Calculated properties

| crystal | symmetry | theory | theoretical bandgap [eV] |
|---|---|---|---|
| AuRh3La2 | R-3m | HISS+SOC | 0.00 |